scalar-relativistic PBE0 gives an isolated pair of neutral Ar and Cr atoms (lowest electronic state found, classical scattering by the repulsive part of the potential, by centre-of-mass energy) (remark: not checked against measurements) a momentum-transfer cross section (at 100 eV) of 3.30 Å², a momentum-transfer cross section (at 300 eV) of 1.89 Å², a momentum-transfer cross section (at 1000 eV) of 0.942 Å² and a momentum-transfer cross section (at 3000 eV) of 0.435 Å².